Calculated properties

Ga9Pd3La2 (C2/c, #15); r²SCAN; 5d-projected local density of states at the Fermi level per eV per lanthanum atom 0.48; 4f-projected local density of states at the Fermi level per eV per lanthanum atom 0.14; 4d-projected local density of states at the Fermi level per eV per palladium atom 0.27; 4s-projected local density of states at the Fermi level per eV per gallium atom 0.12; 4p-projected local density of states at the Fermi level per eV per gallium atom 0.20
Ga2ZnMg8 (C2/m, #12); r²SCAN; number of 3d electrons per zinc atom in filled states 10; mean energy of the filled zinc 3d states measured from the Fermi level -7.56 eV; number of 4s electrons per gallium atom in filled states 1.7; mean energy of the filled gallium 4s states measured from the Fermi level -6.49 eV; number of 4p electrons per gallium atom in filled states 3.9; mean energy of the filled gallium 4p states measured from the Fermi level -2.52 eV
C10H12ClN3O3S (Cc); r2SCAN+rVV10; number of 2p electrons per carbon atom in filled states 2.8; centroid of the occupied C 2p PDOS (E_VBM = 0) -4.48 eV; number of 1s electrons per hydrogen atom in filled states 0.6; centroid of the occupied H 1s PDOS (E_VBM = 0) -5.66 eV; number of 2p electrons per oxygen atom in filled states 4.5; centroid of the occupied O 2p PDOS (E_VBM = 0) -3.72 eV
In6Cs2Ge3Te14 (P-3m1, #164); r2SCAN+rVV10; E_above_hull 0.0 meV per atom; cohesion energy 3.09 eV per atom; density ρ 5.22 g/cm^3; ΔH_f (incl. SOC) -0.497 eV per atom [experiment: density 5.3 g/cm³ (trigonal, X-ray density)]